According to ωB97M-V//ωB97X-D3(BJ), the gas-phase dissociation TiPhCl3⁻ → TiPhCl2⁻ + Cl (remark: not checked against measurements) has a 0 K dissociation energy of 4.76 eV.

At the LC-ωPBE-D3(BJ)/SMD//B3LYP-D4 level, the attack of aqueous OH⁻ on SiGe beneath its native oxide (modeled by the Ge(OSiH3)2(SiH3)-SiH3 cluster) with rupture of the Ge–Si bond (explicit solvation by 3 further H2O, 1 mol dm⁻³ etchant, by an associative mechanism) (remark: this method missed its lab check; rough, as its top isn't a saddle; ωB97M-V's barriers for Ge and SiGe are far above those from measured etch rates) shows a free energy of activation ΔG_act (25 °C, max. rise from reactants or any prior minimum) of 85.3 kJ/mol and a log₁₀(k_TST/s⁻¹) per bond (25 °C, [etchant] = 1 M) of -2.2.

According to HSE06 on r2SCAN+rVV10 geometries, Pca2₁ HfO2 with 6.25% Pb on cation sites, compensated by vacancies on 3.12% of O sites (zero external stress, single Hf30Pb2O62 SQS cell, concerted ferroelectric switching by O migration across the cation layers via Pbcm) has a theoretical bandgap (at the transition state) of 4.15 eV.

At the r2SCAN+rVV10 level, the reaction aniline → NHPh* + H* (by N-H scission, opening one of the surface's Si-N bonds) on amorphous Si3N4 with 4.3 NH2 and 4.3 NH per nm² (1.16 nm² cell) (remark: its edge-sharing tetrahedra may be unusually reactive; one patch of a glass that a learned potential made; the slab has a lower form) shows a newly formed H-N bond length in the product of 1.01 Å and a newly formed N-Si bond length in the product of 1.76 Å.